Simulation summary

r²SCAN with HSE06 band edges gives substitutional N on the S site (N_S) in RbCu₂VS₄ (rubidium copper vanadium sulfide) (No. 40) (site multiplicity 4, Wyckoff letter b, coordinates 0.25, 0.3, 0.51) a (0/-) CTL above the VBM of 0.79 eV and a (0/-) CTL below the CBM of 1.36 eV.
r2SCAN meta-GGA predicts that the (100) facet of Sr₂PtIrO₆ (strontium platinum iridium oxide) (No. 12) (outermost layer Sr, subsurface O) (remark: The ionisation energy lies outside the usual range, so it may be wrong) has a γ_surf of 1.4 J m-2.
r2SCAN meta-GGA predicts that the (0001) facet of YNiAl₄Ge₂ (yttrium nickel aluminum germanide) (No. 166) (outermost layer Al, subsurface Ge) has a workfunction of 3.8 eV.
r²SCAN+rVV10 with HSE06 band edges predicts that a native Pt interstitial (Ptᵢ) in antifluorite potassium hexachloroplatinate (remark: further charges may be stable) has a number of unpaired spins in charge state +4 of 0.00, a number of unpaired spins in charge state +2 of 0.00, a number of unpaired spins in charge state +1 of 1, a number of unpaired spins in charge state 0 of 0.00 and a number of unpaired spins in charge state -1 of 1.